Computed values

When the Co-Ni-Pd compound CoNiPd (I4mm, No. 107) is calculated with r2SCAN, the bare Drude plasma energy is 6.51 eV, the smallest eigenvalue of the unscreened plasma frequency tensor is 5.70 eV, the plasmonic figure of merit −ε′/ε″ at 633 nm is 0.78, the αs (opaque sample) is 27 %, the luminous transmittance of a 10 nm thick film is 21 % and the width of the photon-energy range with hyperbolic dispersion is 0.00 eV.
We ran r2SCAN on the Ni-Au-Zn compound Ni2AuZn8 (C2/m, No. 12) and found that its bare Drude plasma energy is 6.65 eV, its smallest eigenvalue of the unscreened plasma frequency tensor is 5.47 eV, its position of the lowest plasmon resonance is 13.05 eV, its plasmonic figure of merit −ε′/ε″ at 633 nm is 0.37, its αs (opaque sample) is 30 % and its luminous transmittance of a 10 nm thick film is 18 %.